With r²SCAN shifted to the HSE06 gap, we obtain for perovskite-type rubidium niobate (Amm2) a refractive index at long wavelengths of 2.12, an electronic permittivity of 4.50, a refractive index at 589 nm of 2.19, a birefringence at long wavelengths of 0.116, a birefringence at 589 nm of 0.141 and a Abbe number of 24.
Calculations on indium(III) telluride (Cc) with r²SCAN+rVV10 yield a band centre from the valence band top (filled shells, Te 5p) of -2.49 eV.
Calculations on K4In2Si8O21 (P21/c) with r2SCAN yield an electrons per atom (filled shells, K 3p) of 6.0, a band centre from the valence band top (filled shells, K 3p) of -11.02 eV, an electrons per atom (filled shells, In 5s) of 0.5, a band centre from the valence band top (filled shells, In 5s) of -5.01 eV, an electrons per atom (filled shells, In 5p) of 0.7 and a band centre from the valence band top (filled shells, In 5p) of -3.19 eV.
With r2SCAN, we obtain for LaScAg (P4/nmm) (remark: metallic, and in good metals electrons carry most of the heat) a bulk over shear modulus of 3.29, a longitudinal sound speed of 3.65 km/s, a transverse sound speed of 1.70 km/s, a mean sound speed of 1.91 km/s, a Debye temperature of 189 K and a minimum lattice thermal conductivity of 0.43 W/(m K).